Calculated properties

With r2SCAN+rVV10, from the optical spectrum, we obtain for Ba5In4Bi5 (space group P4nc) a ħω_p (Drude) of 1.10 eV.
Calculations on V3Sn (space group Cmcm) with r2SCAN, from the optical spectrum yield a ħω_p (Drude) of 2.87 eV.